tetragonal Sc2Zn2Sn(100) slab in P4/mbm, 13.6 Å thick by r2SCAN+SOC -> density of states N(E) averaged over approximately E_F ± 0.2 eV 0.626 states/eV per atom